crystal	system	method	remark	log10(uptake rate on Cl-terminated Si / uptake rate on HfO$_2$) at 250 °C (lower bound)	log10(uptake rate on Cl-terminated Si / uptake rate on HfO$_2$) at 400 °C (lower bound)	log10(uptake rate on Cl-terminated Si / uptake rate on HfO$_2$) at 550 °C (lower bound)	upper limit at 250 °C of log10(uptake rate on Cl-terminated Si / uptake rate on HfO$_2$)	upper limit at 400 °C of log10(uptake rate on Cl-terminated Si / uptake rate on HfO$_2$)	upper limit at 550 °C of log10(uptake rate on Cl-terminated Si / uptake rate on HfO$_2$)
Si(100)-(2×1):Cl with one Cl per dimer atom versus amorphous HfO$_2$ with 6.7 OH nm⁻²	initial uptake of MoO2Cl2 with no inhibitor, under 10 Pa of precursor	transition-state theory on HSE06-D3(BJ)//r2SCAN+rVV10 (no better than guessing on published processes)	r2SCAN+rVV10 missed its lab check on sticking probabilities; first steps on ideal surfaces, not a film's selectivity; one patch of a glass that a learned potential made; the limits are for a further step that takes 1 s or no time; this approach missed its lab check on selectivity	-13.7	-14.6	-15.2	-7.4	-6.9	-6.5